Computed values

Within r²SCAN, the (100) surface plane of Ba2ThAg2Se5 [C2/m] (12.7-Å-thick slab) is found to have an E_vac − E_VBM of 4.61 eV. The (11-20) surface plane of Sr2SbBr [R-3m] (9.5-Å-thick slab) was studied in BEEF-vdW, where its E_vac − E_VBM equals 3.95 eV. Selenium incorporated on the oxygen sublattice in dilithium cuprate [C2/m] (1-in-12 replacement) was studied in r²SCAN, where its substitution energy E_sub equals 3.78 eV. Ca2Zn4Ga3Al [C222] was studied in r²SCAN, where its electronic density of states near the Fermi level (within about 0.4 eV) equals 0.312 states/eV per atom. Within GGA-PBEsol, a neutral vanadium monovacancy in VPt6Pd [P4/mmm] (32-atom host supercell) is found to have an electronic density of states near the Fermi level (within about 0.4 eV) of 1.097 states/eV per atom. Sc6AlSn [P4/mmm] was studied in r2SCAN+SOC, where its electronic density of states near the Fermi level (within about 0.4 eV) equals 1.431 states/eV per atom. MgCd2Hg4Te7 [P1] was studied in revTPSS, where its calculated HOMO-LUMO energy gap ΔE_HL equals 0.171 eV. The (001) surface plane of Au3InAl [P2_1/m] (16.1-Å-thick slab) was studied in r²SCAN, where its electronic density of states near the Fermi level (within about 0.2 eV) equals 0.284 states/eV per atom. Within r2SCAN+rVV10, the (110) surface plane of LaOH [F-43m] (11.9-Å-thick slab) is found to have a calculated energy gap of 3.57 eV. Li2TlCl3 [Immm] was studied in HSE, where its calculated smallest direct gap equals 4.958 eV. Within r²SCAN, the (110) surface plane of full-Heusler Ba2AuSb (8.6-Å-thick slab) is found to have an EA of 2.58 eV. WReSSe3 [Pmn2_1] was studied in rVV10, where its lowest optical phonon frequency at Γ (imaginary shown as negative) equals 18.91 cm⁻¹.